formula, symmetry, system, functional, result
monoclinic K2C2O4·H2O, C2/c, -, HSE06, computed smallest direct gap 5.34 eV
TiCu4, I4/m, "(121) surface, slab: large", "BEEF-vdW, on RPBE's structures", BEEF-vdW chlorine adsorption energy E_ads -1.89 eV; BEEF-vdW-computed energy of adsorption for OH -1.45 eV; BEEF-vdW adsorption energy difference E_ads(Cl) − E_ads(OH) -0.44 eV
tetragonal Zr2Se, P4/nmm, -, r2SCAN+rVV10, formation energy per atom -1.01 eV per atom
(010)-oriented monoclinic Mg2Zr3N5 surface, C2/m, -, r2SCAN, surface energy per unit area 1.36 J m-2
(010)-oriented beta-NbPd3 surface, -, -, r2SCAN, surface energy per unit area 1.83 J m-2
CsCl-type RhBe, -, -, r2SCAN, cell volume per atom 10.6 Å^3/atom
TaN, P-62m, -, revTPSS, net magnetization 0.00 μB/atom
orthorhombic Mg2NiO4, Cmmm, -, r2SCAN+U, theoretical density 4.07 g/cm3; E_hull (compound itself excluded from the hull) 4 meV per atom
monoclinic PdPtGe2, P21/m, -, r2SCAN, formation energy per atom -0.46 eV per atom
Co2ZrGe, Fm-3m, (210) surface, r2SCAN, work function 3.86 eV
trigonal ScZrTe2, P-3m1, -, r2SCAN, formation energy per atom -1.10 eV per atom
(0001)-oriented hexagonal Ba5Ru2O9I2 surface, P63/mmc, -, r2SCAN, surface energy per unit area 0.08 J m-2
GaClF2, C2/m, -, r2SCAN+rVV10, net magnetization 0.00 μB/atom
Bi8PdO8Br12, C2/m, (021) surface, r2SCAN+rVV10, ionisation energy 6.06 eV
tetragonal HfNb4C5, I4/mmm, -, PBEsol, incompressibility 306 GPa
orthorhombic PbPtCl4, Cmc21, -, HSE06, net magnetization 0.00 μB/atom